Simulation summary

According to r²SCAN+rVV10, La6RhS2Se3 (space group C2/m, monoclinic) (remark: metallic, and in good metals electrons carry most of the heat) has a K/μ of 2.18, a longitudinal wave speed c_L of 4.38 km s⁻¹, a shear-wave speed c_s of 2.34 km s⁻¹, an average sound velocity of 2.61 km s⁻¹, a Debye temperature (Θ_D) of 259 K and an amorphous limit of the lattice thermal conductivity of 0.56 W/m·K.
According to r²SCAN+rVV10, C13H17BO3 (space group P-1, triclinic) has a K/μ of 2.39, a longitudinal wave speed c_L of 3.24 km s⁻¹, a shear-wave speed c_s of 1.68 km s⁻¹, an average sound velocity of 1.88 km s⁻¹, a Debye temperature (Θ_D) of 269 K and an amorphous limit of the lattice thermal conductivity of 0.85 W/m·K.
According to r²SCAN, IrPSe (space group Pca21, orthorhombic) has a K/μ of 1.50, a longitudinal wave speed c_L of 5.84 km s⁻¹, a shear-wave speed c_s of 3.47 km s⁻¹, an average sound velocity of 3.85 km s⁻¹, a Debye temperature (Θ_D) of 449 K and an amorphous limit of the lattice thermal conductivity of 1.1 W/m·K.
According to r²SCAN+U, FeV5O12 (iron vanadium oxide) (space group P1, triclinic) has a K/μ of 2.06, a longitudinal wave speed c_L of 5.73 km s⁻¹, a shear-wave speed c_s of 3.11 km s⁻¹, an average sound velocity of 3.47 km s⁻¹, a Debye temperature (Θ_D) of 433 K and an amorphous limit of the lattice thermal conductivity of 1.2 W/m·K.
According to r²SCAN, OP2Ti6 (space group C2/m, monoclinic) (remark: metallic, and in good metals electrons carry most of the heat) has a K/μ of 1.76, a longitudinal wave speed c_L of 7.81 km s⁻¹, a shear-wave speed c_s of 4.44 km s⁻¹, an average sound velocity of 4.94 km s⁻¹, a Debye temperature (Θ_D) of 613 K and an amorphous limit of the lattice thermal conductivity of 1.6 W/m·K.
According to r²SCAN, Mn2Ge (manganese germanide) (space group P63/mmc, hexagonal) (remark: metallic, and in good metals electrons carry most of the heat) has a K/μ of 1.96, a longitudinal wave speed c_L of 4.57 km s⁻¹, a shear-wave speed c_s of 2.52 km s⁻¹, an average sound velocity of 2.81 km s⁻¹, a Debye temperature (Θ_D) of 343 K and an amorphous limit of the lattice thermal conductivity of 0.90 W/m·K.
According to r²SCAN, intermetallic ScNiIr2 (space group P4/mmm, tetragonal) (remark: metallic, and in good metals electrons carry most of the heat) has a K/μ of 2.03, a longitudinal wave speed c_L of 5.15 km s⁻¹, a shear-wave speed c_s of 2.81 km s⁻¹, an average sound velocity of 3.14 km s⁻¹, a Debye temperature (Θ_D) of 386 K and an amorphous limit of the lattice thermal conductivity of 1.0 W/m·K.
According to r²SCAN+rVV10, C5H6LiN3O3 (space group P21/c, monoclinic) has a K/μ of 1.89, a longitudinal wave speed c_L of 4.90 km s⁻¹, a shear-wave speed c_s of 2.73 km s⁻¹, an average sound velocity of 3.04 km s⁻¹, a Debye temperature (Θ_D) of 442 K and an amorphous limit of the lattice thermal conductivity of 1.4 W/m·K.